First-principles data

orthorhombic Rh5Hf3 [No. 55]; r2SCAN meta-GGA; perceptual lightness L*: 77; color coordinate a*: 2; b* value: 4; C*ab: 5
hexagonal Bi2VSc6 [No. 189]; r2SCAN meta-GGA; perceptual lightness L*: 73; color coordinate a*: 2; b* value: 5; C*ab: 6